Calculated properties

With DFT (LDA), we obtain for GeBi$_2$Te$_4$ in R3m, rhombohedral an isotropic shear modulus μ (Hill approximation) of 27.08 GPa, a Hill-averaged Young's modulus of 66.85 GPa, a second-order elastic constant C$_{11}$ of 84.84 GPa, a second-order elastic constant C$_{12}$ of 21.45 GPa and a second-order elastic constant C$_{13}$ of 28.60 GPa.
With PET-OMat-S (machine-learned potential), we obtain for ordered Al$_{0.5}$In$_{2.5}$GaN$_3$As in Imm2, orthorhombic an isotropic shear modulus μ (Hill approximation) of 46.15 GPa, a Hill-averaged Young's modulus of 119.8 GPa, a maximum phonon frequency at Γ (simulation cell) of 532.9 cm⁻¹, a ΔE$_{mix}$ vs. Amm2 In$_3$GaN$_3$As and Amm2 Al$_3$GaN$_3$As of 40.22 meV per atom, an isotropic Poisson ratio (VRH) of 0.298 and an estimated Vickers hardness (empirical correlation) of 6.969 GPa.
Calculations on magnesium cadmium selenide (Mg$_5$Cd$_2$Se$_7$) in Immm, orthorhombic with PET-OMat-S (machine-learned potential) yield an isotropic shear modulus μ (Hill approximation) of 36.76 GPa, a Hill-averaged Young's modulus of 91.75 GPa, a maximum phonon frequency at Γ (simulation cell) of 271.5 cm⁻¹, an isotropic Poisson ratio (VRH) of 0.248, a polycrystalline longitudinal elastic wave velocity v$_l$ of 4.734 km s⁻¹ and a transverse elastic wave velocity in the polycrystal of 2.740 km s⁻¹.
With PET-MAD-S 1.6 (machine-learned potential), we obtain for zincblende Si$_{0.5}$Ge$_{0.5}$ an isotropic shear modulus μ (Hill approximation) of 47.40 GPa, a Hill-averaged Young's modulus of 118.2 GPa, a second-order elastic constant C$_{11}$ of 123.8 GPa, a second-order elastic constant C$_{12}$ of 55.04 GPa, a second-order elastic constant C$_{44}$ of 58.76 GPa and an isotropic Poisson ratio (VRH) of 0.247.
Calculations on hafnium platinum sulfide (HfPtS$_4$) in C2/m, monoclinic with PET-OMat-S+D3(BJ) (machine-learned potential) yield an isotropic shear modulus μ (Hill approximation) of 27.52 GPa, a Hill-averaged Young's modulus of 69.00 GPa and an isotropic Poisson ratio (VRH) of 0.254.
Calculations on TaWCN in Pmm2, orthorhombic with PET-OMAD-S (machine-learned potential) yield an isotropic shear modulus μ (Hill approximation) of 214.1 GPa, a Hill-averaged Young's modulus of 531.4 GPa and an isotropic Poisson ratio (VRH) of 0.241.
With PET-OMat-S (machine-learned potential), we obtain for Hf4Ti2C3N3 in C2/m an isotropic shear modulus μ (Hill approximation) of 161.8 GPa and a Hill-averaged Young's modulus of 396.2 GPa.
Calculations on indium aluminum oxide (InAlO$_3$) in R3c, rhombohedral with SevenNet-l3i5 (machine-learned potential) yield an isotropic shear modulus μ (Hill approximation) of 91.95 GPa, a Hill-averaged Young's modulus of 233.2 GPa, a second-order elastic constant C$_{11}$ of 346.7 GPa, a second-order elastic constant C$_{12}$ of 144.8 GPa, a second-order elastic constant C$_{13}$ of 82.49 GPa and a second-order elastic constant C$_{33}$ of 238.8 GPa.